## Sr4Ag2O (No. 139)
r2SCAN results
minimum Sr–O interatomic distance: 2.50 Å
minimum Sr–Ag interatomic distance: 3.22 Å

## K2CuAl3F12 (No. 166)
r2SCAN results
calculated VBM–CBM gap: 1.73 eV

## Ra2SrTi3O9 (Cmm2)
r2SCAN results
minimum Ti–O interatomic distance: 1.80 Å
minimum Sr–O interatomic distance: 2.68 Å
minimum Ra–O interatomic distance: 2.82 Å

## K2BaCe3O8 (No. 160)
HSE06 results
calculated minimum direct energy gap: 4.17 eV
calculated band gap including spin-orbit coupling: 4.07 eV

## NiAsS (No. 31)
HSE06 results
calculated bandgap Eg for a single spin orientation: 1.17 eV

## Hf4MnCo3 (No. 47)
r2SCAN + SOC results
m_orb(Mn) for M ∥ c: 0.006 μ_B
Mn orbital magnetic moment (spin quantization axis along b): 0.006 μ_B

## Mo2AlGe3 (P1)
r2SCAN results
Mo 4d partial density of states at the Fermi level per eV per Mo atom: 0.78
Al 3p partial density of states at the Fermi level per eV per Al atom: 0.043
Ge 4s partial density of states at the Fermi level per eV per Ge atom: 0.010
Ge 4p partial density of states at the Fermi level per eV per Ge atom: 0.046

## Y2Zr (No. 12)
r2SCAN results
EFG tensor eigenvalue Vzz for Zr: 5.33 ×10²¹ V/m²
electric field gradient asymmetry η at the zirconium nucleus: 0.81
modulus of the zirconium nuclear quadrupole coupling e²Qq/h: 22.7 MHz
Zr NQR frequency ν_NQR (highest line): 6.19 MHz